Calculated properties

With DFT (PBEsol), we obtain for Hf2GaC (P63/mmc, no. 194) (remark: without LO-TO splitting) a maximum zone-center phonon frequency (no LO-TO splitting) of 612 cm^-1.
Calculations on P2Se (P21/m, no. 11) ((001) in-plane biaxial strain of -1.5%) with r2SCAN+D3(BJ) yield a ΔE vs. the undeformed cell of 4.256 meV/atom and a mean in-plane normal stress in the tension-positive convention of -2.244 GPa.
With RPA@r2SCAN, we obtain for AlTe (P63/mmc, no. 194) an enthalpy of formation of -0.30 eV per atom.
With r2SCAN meta-GGA, we obtain for PtRh3 (Cmmm, no. 65) (constrained to the PtPd3 lattice) a calculated bandgap energy of 0.00 eV.